Calculated properties

| crystal | symmetry | case | theory | remark | result |
|---|---|---|---|---|---|
| WNiSi | - | (001) film, thickness ≈ 10 Å, indices referred to the ordered cell, Co substituted for the outermost W | DFT-LDA | - | electronic DOS in a window of about ±0.2 eV centered on the Fermi energy 0.896 states/eV per atom; largest local magnetic moment (spin contribution) 0.004 μB |
| VPt₂S₄Te₂ | C2/m, monoclinic | sheet, 1-layer-thick film | r2SCAN+D3(BJ) | doubtful | electronic DOS in a window of about ±0.2 eV centered on the Fermi energy 0.154 states/eV per atom; spin polarization near the Fermi level 70.61 %; largest local magnetic moment (spin contribution) 1.360 μB |
| Cr₂Rh₅ | - | (001) film, ~10 Å slab cut parallel to {11-23} of the hexagonal parent structure, with Ir occupying the outermost Rh sites | N12 | - | electronic DOS in a window of about ±0.2 eV centered on the Fermi energy 1.303 states/eV per atom; spin polarization near the Fermi level 9.69 %; largest local magnetic moment (spin contribution) 1.949 μB |
| V₇Co₆ | - | (10-11) film, around 8 Å in thickness | r²SCAN | doubtful: the cells may be in different spin or electronic states, so their differences needn't come from the stated change | electronic DOS in a window of about ±0.2 eV centered on the Fermi energy 1.382 states/eV per atom |
| (101) Co₂PtAl₃ surface | P4/mmm, tetragonal | d_slab = 10.7 Å | mBEEF | - | electronic DOS in a window of about ±0.2 eV centered on the Fermi energy 0.414 states/eV per atom |
| TiPd2Sn | - | (110) film, about 9 Å thick | MVS | - | electronic DOS in a window of about ±0.2 eV centered on the Fermi energy 0.878 states/eV per atom |
| SrIrCoSi2 | I-4m2 | (100) surface, 6.0 Å film | optB88-vdW | - | electronic DOS in a window of about ±0.2 eV centered on the Fermi energy 0.563 states/eV per atom |
| Sc₃Zr₂Co₂ | C2/m, monoclinic | - | HSE | - | electronic DOS in a window of about ±0.2 eV centered on the Fermi energy 0.654 states/eV per atom |
| Ag₄Si | P-42₁c, tetragonal | - | DFT-LDA | - | electronic DOS in a window of about ±0.2 eV centered on the Fermi energy 0.092 states/eV per atom |
| Sc4O | Cmce | (110) surface, 5.6 Å film | EV93 | - | electronic DOS in a window of about ±0.2 eV centered on the Fermi energy 1.693 states/eV per atom |
| HfRhNiZn | I-4m2, tetragonal | - | optB86b-vdW | - | electronic DOS in a window of about ±0.2 eV centered on the Fermi energy 0.357 states/eV per atom; average vF 5.579 10⁵ m/s |
| (001) Ta₄Nb surface | I4/m, tetragonal | d_slab = 8.2 Å | HISS | doubtful | electronic DOS in a window of about ±0.2 eV centered on the Fermi energy 0.583 states/eV per atom |
| Nb₄Ru₅Zn | P4/mmm, tetragonal | - | HSE | - | electronic DOS in a window of about ±0.2 eV centered on the Fermi energy 0.632 states/eV per atom |
| (110) LaTa₂Ru₃ surface | P4/mmm, tetragonal | d_slab = 4.4 Å | HSEsol+SOC | doubtful | electronic DOS in a window of about ±0.2 eV centered on the Fermi energy 0.575 states/eV per atom |
| (001) NiCu surface | I4₁/amd, tetragonal | d_slab = 8.7 Å | GGA-PBEsol | - | electronic DOS in a window of about ±0.2 eV centered on the Fermi energy 1.405 states/eV per atom; spin polarization near the Fermi level -62.27 %; largest local magnetic moment (spin contribution) 0.451 μB |
| (110) Hf₂ZrCo₃ surface | P4/mmm, tetragonal | d_slab = 4.4 Å | r²SCAN | - | electronic DOS in a window of about ±0.2 eV centered on the Fermi energy 0.759 states/eV per atom; spin polarization near the Fermi level -26.98 %; largest local magnetic moment (spin contribution) 0.909 μB |
| (11-20) RuCo₃Cu surface | R3m, rhombohedral | d_slab = 3.8 Å | r²SCAN | - | electronic DOS in a window of about ±0.2 eV centered on the Fermi energy 0.832 states/eV per atom; spin polarization near the Fermi level -45.31 %; largest local magnetic moment (spin contribution) 2.008 μB |
| (001) CrAl₁₂ surface | Im-3, cubic | d_slab = 11.2 Å | WC | - | electronic DOS in a window of about ±0.2 eV centered on the Fermi energy 0.473 states/eV per atom |
| Mg₃RhCu₂In₃ | P-62m, hexagonal | - | SOGGA | doubtful | electronic DOS in a window of about ±0.2 eV centered on the Fermi energy 0.360 states/eV per atom |
| Rh₂Pt | I4/mmm, tetragonal | - | HSE12 | - | electronic DOS in a window of about ±0.2 eV centered on the Fermi energy 0.901 states/eV per atom; average vF 6.222 10⁵ m/s |
| NbMoN2 | P63/mmc | (11-20) surface, 4.3 Å film | r²SCAN | - | electronic DOS in a window of about ±0.2 eV centered on the Fermi energy 0.822 states/eV per atom |
| Zr₂ZnIn | P4/mmm, tetragonal | - | GGA-PBEsol | - | electronic DOS in a window of about ±0.2 eV centered on the Fermi energy 0.840 states/eV per atom; average vF 2.961 10⁵ m/s; Voigt–Reuss–Hill shear modulus 46.06 GPa; isotropic Young's modulus in the Voigt–Reuss–Hill (VRH) scheme 120.9 GPa; elastic stiffness constant C11 144.2 GPa; elastic stiffness constant C12 88.45 GPa |
| TaTcIrAl | F-43m | (110) surface, 10.9 Å film | HSE | - | electronic DOS in a window of about ±0.2 eV centered on the Fermi energy 0.306 states/eV per atom |
| (110) RuRhCo surface | I4mm, tetragonal | d_slab = 9.3 Å | BEEF-vdW | - | electronic DOS in a window of about ±0.2 eV centered on the Fermi energy 1.536 states/eV per atom; spin polarization near the Fermi level -23.20 %; largest local magnetic moment (spin contribution) 1.462 μB |